## Sn3Pb5O8 in I4mm
r2SCAN results
spectral reflectance at 589 nm: 22.52 %
index of refraction at 589 nm: 2.805
optical constant k at λ = 589 nm: 0.046
index of refraction at 193 nm: 1.593
optical constant k at λ = 193 nm: 1.278

## GeSeTe in P2<sub>1</sub>/m
rev-vdW-DF2 results
spectral reflectance at 589 nm: 52.76 %
index of refraction at 589 nm: 2.950
optical constant k at λ = 589 nm: 3.062
index of refraction at 193 nm: 1.065
optical constant k at λ = 193 nm: 2.041

## V<sub>2</sub>Ag<sub>5</sub> in I4/mmm, at the lattice parameters of Ti<sub>2</sub>Ag<sub>5</sub>
PBEsol results
spectral reflectance at 589 nm: 65.24 %
index of refraction at 589 nm: 2.201
optical constant k at λ = 589 nm: 3.883
index of refraction at 193 nm: 0.871
optical constant k at λ = 193 nm: 1.665

## Ta<sub>2</sub>C (ditantalum carbide) in Pnma, at the lattice parameters of Mo<sub>2</sub>C
r2SCAN results
spectral reflectance at 589 nm: 51.14 %
index of refraction at 589 nm: 3.795
optical constant k at λ = 589 nm: 2.841
index of refraction at 193 nm: 2.288
optical constant k at λ = 193 nm: 2.243

## MnNbS<sub>4</sub> in P2/m, at the lattice parameters of NbWS<sub>4</sub>
rev-vdW-DF2 results
spectral reflectance at 589 nm: 32.21 %
index of refraction at 589 nm: 2.981
optical constant k at λ = 589 nm: 1.319
index of refraction at 193 nm: 1.500
optical constant k at λ = 193 nm: 1.693

## Y<sub>6</sub>OsO<sub>12</sub> in R-3
LAK results
spectral reflectance at 589 nm: 12.86 %
index of refraction at 589 nm: 2.086
optical constant k at λ = 589 nm: 0.228
index of refraction at 193 nm: 2.602
optical constant k at λ = 193 nm: 0.519

## Pb2CdSnS4 in Pmm2
r2SCAN results
spectral reflectance at 589 nm: 43.39 %
index of refraction at 589 nm: 4.262
optical constant k at λ = 589 nm: 1.558
index of refraction at 193 nm: 1.123
optical constant k at λ = 193 nm: 1.707

## Cd<sub>5</sub>HgO<sub>6</sub> in C2/m
PBEsol results
spectral reflectance at 589 nm: 24.05 %
index of refraction at 589 nm: 2.766
optical constant k at λ = 589 nm: 0.621
index of refraction at 193 nm: 1.793
optical constant k at λ = 193 nm: 1.274

## TiSe in Pnma, -3.6% biaxial strain in the (001) plane
r2SCAN results
spectral reflectance at 589 nm: 47.72 %
index of refraction at 589 nm: 2.809
optical constant k at λ = 589 nm: 2.643
index of refraction at 193 nm: 2.198
optical constant k at λ = 193 nm: 2.125

## BaRhCoSn2 in P4/nmm, on the lattice of BaRhIrSn2
PBEsol results
spectral reflectance at 589 nm: 51.25 %
index of refraction at 589 nm: 2.424
optical constant k at λ = 589 nm: 2.858
index of refraction at 193 nm: 1.417
optical constant k at λ = 193 nm: 1.800

## ZrNbPt<sub>2</sub>Pd<sub>4</sub> in P4/mmm
WC results
spectral reflectance at 589 nm: 61.71 %
index of refraction at 589 nm: 5.164
optical constant k at λ = 589 nm: 3.994
index of refraction at 193 nm: 1.119
optical constant k at λ = 193 nm: 2.000

## TiSn<sub>2</sub>TaO<sub>6</sub> in Fm-3m
r2SCAN results
spectral reflectance at 589 nm: 12.11 %
index of refraction at 589 nm: 2.056
optical constant k at λ = 589 nm: 0.132
index of refraction at 193 nm: 1.825
optical constant k at λ = 193 nm: 2.389

## InB<sub>4</sub>P<sub>3</sub>As<sub>2</sub> in R3m
r2SCAN+rVV10 results
spectral reflectance at 589 nm: 30.20 %
index of refraction at 589 nm: 2.615
optical constant k at λ = 589 nm: 1.385
index of refraction at 193 nm: 2.675
optical constant k at λ = 193 nm: 2.794

## TiAg<sub>3</sub> in Fm-3m
r2SCAN results
spectral reflectance at 589 nm: 43.14 %
index of refraction at 589 nm: 2.764
optical constant k at λ = 589 nm: 2.297
index of refraction at 193 nm: 1.167
optical constant k at λ = 193 nm: 2.084

## B<sub>2</sub>Al<sub>3</sub>N<sub>3</sub>P<sub>2</sub> in R3m
r2SCAN results
spectral reflectance at 589 nm: 13.23 %
index of refraction at 589 nm: 2.095
optical constant k at λ = 589 nm: 0.280
index of refraction at 193 nm: 2.706
optical constant k at λ = 193 nm: 1.853

## V7Ni in I4/mmm
rSCAN results
spectral reflectance at 589 nm: 65.00 %
index of refraction at 589 nm: 2.607
optical constant k at λ = 589 nm: 4.097
index of refraction at 193 nm: 0.704
optical constant k at λ = 193 nm: 2.333

## CuNbSe<sub>3</sub> in R-3
r2SCAN results
spectral reflectance at 589 nm: 43.12 %
optical constant k at λ = 589 nm: 2.302
index of refraction at 193 nm: 1.852
optical constant k at λ = 193 nm: 1.644

## CaIrNi in Imma
r2SCAN results
spectral reflectance at 589 nm: 64.79 %
index of refraction at 589 nm: 2.361
optical constant k at λ = 589 nm: 3.940
index of refraction at 193 nm: 1.364
optical constant k at λ = 193 nm: 1.733

## Cu2HgSnSe4 in I-4
r2SCAN results
spectral reflectance at 589 nm: 31.69 %
index of refraction at 589 nm: 3.035
optical constant k at λ = 589 nm: 1.221
index of refraction at 193 nm: 2.074
optical constant k at λ = 193 nm: 1.735

## β′-TaRu
WC results
spectral reflectance at 589 nm: 52.57 %
index of refraction at 589 nm: 4.329
optical constant k at λ = 589 nm: 2.847
index of refraction at 193 nm: 1.231
optical constant k at λ = 193 nm: 3.147

## B11 TiAu in P4/nmm
r2SCAN+rVV10 results
spectral reflectance at 589 nm: 57.04 %
index of refraction at 589 nm: 3.599
optical constant k at λ = 589 nm: 3.516
index of refraction at 193 nm: 1.338
optical constant k at λ = 193 nm: 2.372

## Cu2SiSe3 in Cm, Cm order with 50% unlike pairs
rSCAN results
spectral reflectance at 589 nm: 30.43 %
index of refraction at 589 nm: 3.180
optical constant k at λ = 589 nm: 0.900
index of refraction at 193 nm: 2.180
optical constant k at λ = 193 nm: 1.997

## Ga<sub>6</sub>P<sub>2</sub>AsSb<sub>3</sub> in P3m1
r2SCAN+D3(BJ) results
spectral reflectance at 589 nm: 37.09 %
index of refraction at 589 nm: 4.079
optical constant k at λ = 589 nm: 0.370
index of refraction at 193 nm: 1.132
optical constant k at λ = 193 nm: 2.648

## Ca<sub>2</sub>RhZnO<sub>6</sub> in C2/m
PBEsol results
spectral reflectance at 589 nm: 14.64 %
index of refraction at 589 nm: 1.633
optical constant k at λ = 589 nm: 0.848
index of refraction at 193 nm: 1.643
optical constant k at λ = 193 nm: 0.777